Computed values

CaGeZn in F-43m, No. 216 by GGA-PBEsol -> volume 21.1 Å³ per atom
AlBP2 in P-4m2, No. 115, under uniaxial strain of -1% in the [110] direction by GGA-PBEsol -> volume 15.6 Å³ per atom
Ag2Cu6IrPt in Pm, No. 6 by HSE06 hybrid DFT -> volume 13.8 Å³ per atom
Al2As2InP in Imm2, No. 44, at 1 GPa by GGA-PBEsol -> volume 23.3 Å³ per atom
BaBrSe in Immm, No. 71, under uniaxial strain of -4.5% in the [010] direction by r2SCAN meta-GGA -> volume 36.4 Å³ per atom
CY3 in R-3m, No. 166 by r2SCAN meta-GGA -> volume 25.8 Å³ per atom
AcLaS4Tl2 in P2/m, No. 10 by HSE12s -> volume 30.4 Å³ per atom
CGaSc2Y in P4/mmm, No. 123 by r²SCAN+rVV10 -> volume 19.5 Å³ per atom
AgO4ScSn in I-4, No. 82 by r2SCAN meta-GGA -> volume 17.9 Å³ per atom
AsCa2Na3Sb2Sr in Amm2, No. 38 by PET-OMat-S (machine-learned potential) -> volume 28.9 Å³ per atom
Ir7PdSi4 in I-42m, No. 121 by PET-OMat-S (machine-learned potential) -> volume 15.1 Å³ per atom
C4Mo2SiTi in P3m1, No. 156 by HSEsol -> volume 11.9 Å³ per atom
ScPd2Zn3 in P4mm by GGA-PBEsol -> volume 15.1 Å³ per atom
Ag2CdGeS4 in I-4, No. 82, (001) in-plane biaxial strain of +0.75% by GGA-PBEsol -> volume 22.4 Å³ per atom
Fe6Pb5Sn in Imm2, No. 44 by r2SCAN meta-GGA -> volume 20.2 Å³ per atom
chalcopyrite copper gallium telluride, under uniaxial strain of +0.75% in the [001] direction by MACE-MPA-0 (machine-learned potential) -> volume 28.4 Å³ per atom
AgCl3Na2 in Immm, No. 71, (001) in-plane biaxial strain of +2% by GGA-PBEsol -> volume 21.7 Å³ per atom
Ir2Pt in I4/mmm, No. 139 by DFT-LDA -> volume 14.1 Å³ per atom
Ge2Ru in C2/m, No. 12, at 20 GPa by PET-OMAD-S (machine-learned potential) -> volume 13.8 Å³ per atom
In3Mg2 in R-3m, No. 166 by HISS -> volume 24.0 Å³ per atom
RhTa5 in P4/mmm, No. 123 by BEEF-vdW -> volume 17.6 Å³ per atom
CaS2Sr in P4/mmm, No. 123 by GGA-PBEsol -> volume 24.5 Å³ per atom
Cd2Hg2STe3 in Pmm2, No. 25 by DFT-LDA -> volume 31.3 Å³ per atom
Si2Ge3C in Imm2, at 5 GPa by r2SCAN meta-GGA -> volume 17.1 Å³ per atom
Co4HfV3 in Im-3m, No. 229 by r2SCAN meta-GGA -> volume 13.0 Å³ per atom
Cd2SSe in P-4m2, No. 115 by optB86b-vdW -> volume 27.2 Å³ per atom
Pb2SSnTe2 in P3m1, No. 156, at 1.5 GPa by r2SCAN meta-GGA -> volume 30.2 Å³ per atom
Ba2Mn2FeCoP4 in C222, at 6 GPa by GGA-PBEsol -> volume 16.4 Å³ per atom
Mg4SSeTe2 in R3m, No. 160 by DFT-LDA -> volume 28.4 Å³ per atom
GaIn2P3 in I-4m2, No. 119, at 4 GPa by PET-OMat-S (machine-learned potential) -> volume 23.2 Å³ per atom
Hg4MgSe5 in R3m, No. 160 by PET-MAD-S 1.6 (machine-learned potential) -> volume 29.1 Å³ per atom
AuLaNiZn in R3m, No. 160 by TM -> volume 19.7 Å³ per atom